Calculated properties

Q: What does PBEsol give for Al1 Mo4 Nb8 Ta3 (#221) (remark: doubtful: two programs disagree under PBEsol)?
A: The RI at 589 nm is 3.142 and the 589 nm extinction coefficient is 3.935.

Q: What does PBEsol give for Cu1 Hf2 V3 (#166) (remark: doubtful: two programs disagree under PBEsol)?
A: The RI at 589 nm is 2.484, the 589 nm extinction coefficient is 3.553 and the 193 nm extinction coefficient is 2.007.

Q: What does r2SCAN give for B3 In1 N1 P3 (#6) (12 GPa) (remark: doubtful)?
A: The RI at 589 nm is 3.167 and the 589 nm extinction coefficient is 2.327.

Task: estimate the PBEsol result for Fe4 Ga1 Ti3 (#123) ((001) plane strained biaxially by +4.5%) (remark: doubtful: two programs disagree under PBEsol).
Answer: RI at 589 nm 4.613, 589 nm extinction coefficient 3.718 and 193 nm extinction coefficient 2.228

Q: What does r2SCAN give for K2CuAuF6 (I4/mmm)?
A: The RI at 589 nm is 0.721, the 589 nm extinction coefficient is 0.885, the RI at 193 nm is 1.479 and the 193 nm extinction coefficient is 0.284.

Task: estimate the PBEsol result for Ca1 Ge1 Hg1 (#62) (remark: doubtful).
Answer: RI at 589 nm 4.146 and 589 nm extinction coefficient 3.857

Task: estimate the LDA result for Si2 W1 Zr2 (#127) ((001) plane strained biaxially by +2.4%) (remark: doubtful).
Answer: RI at 589 nm 3.720

Task: estimate the PBEsol result for AlB2-type magnesium diboride (#191) (remark: doubtful).
Answer: RI at 589 nm 1.437